Calculations on a B atom (in BBr2; bonded to 2 Br, and to O of the surface) of the adsorbed product of the step O-H* + BBr3 → O-BBr2* + HBr on α-cristobalite SiO2(101) with 4.9 single silanols per nm² (coverage 0.61 per nm²) with r2SCAN+rVV10 (remark: the product may have lower forms) yield a smallest bond length d(B–Br) of 1.91 Å, a longest B–Br bond of 1.93 Å, a distance from adsorbate B to the bonded surface O atom of 1.33 Å and a height relative to the topmost heavy atom of the surface before adsorption of 0.9 Å.